r2SCAN predicts that CaAg3Al2 (No. 65) has an imaginary part of the interband dielectric function at 3 eV of 11 and an imaginary part of the interband dielectric function at 5 eV of 5.0. r2SCAN gives Sc4Co2Ga5 (P2/m) a Sc-3d N(EF) per eV per Sc atom of 0.59, a Co-3d N(EF) per eV per Co atom of 0.47, a Ga-4s N(EF) per eV per Ga atom of 0.029 and a Ga-4p N(EF) per eV per Ga atom of 0.35. r2SCAN gives Ba8Pd2Pt3 (No. 12) a mean net atomic charge of Ba from Bader analysis of 1.03 e, a mean net atomic charge of Pd from Bader analysis of -1.58 e and a mean net atomic charge of Pt from Bader analysis of -1.71 e. r2SCAN+rVV10 shifted to the HSE06 gap predicts that Na2Ag2PaTe4 (No. 12) has a n(0) of 2.82, an optical dielectric constant of 7.93, a n(589 nm) of 3.31, a birefringence in the long-wavelength limit of 0.094, a birefringence Δn at 589 nm of 0.191 and a direct absorption onset at α = 1 μm⁻¹ of 1.89 eV.